crystal  theory  remark  result
Ir$_3$Ge$_7$(110)/trigonal SiO$_2$(01-11) interface  r²SCAN+rVV10  -  shortest interatomic distance across the interface 1.79 Å
bilayer SiSb$_2$Te$_4$  r²SCAN+rVV10  -  normal stiffness K$_n$ 34.0 GPa/nm; interfacial shear stiffness 10.4 GPa/nm; interlayer gap measured between outermost atom centers 3.01 Å
CaTiO$_3$(010)/MgIn$_2$S$_4$(100) interface  r²SCAN+rVV10  -  work of separation (WoS) 0.710 J m-2; shortest interatomic distance across the interface 2.17 Å; interfacial dipole -1.11 eV
Fm-3m Fe3Si(111) on P-3m1 La2O2S(0001)  r²SCAN+rVV10  this method failed a lab check: work of separation  work of separation (WoS) 2.45 J m-2
Fm-3m GeTe(111) on Fd-3m C(111), fit 3  r²SCAN+rVV10  -  shortest interatomic distance across the interface 2.10 Å
Na(100)/CuAl(11-2) interface  r²SCAN+rVV10  -  work of separation (WoS) 1.12 J m-2; shortest interatomic distance across the interface 2.75 Å; contact potential difference Φ(Na) − Φ(CuAl) -1.72 eV
NaYS$_2$(0001)/PbSe(111) stack  r²SCAN+rVV10 with HSE06 band edges  -  band offset VBM(NaYS$_2$) − VBM(PbSe) -1.32 eV; band offset CBM(NaYS$_2$) − CBM(PbSe) 1.55 eV
Ga(111) on a ZnTe(110) substrate  r²SCAN+rVV10 with HSE06 band edges  this method failed a lab check: a barrier's change between two metals on one substrate  n-type barrier height 1.31 eV; p-type barrier height 0.723 eV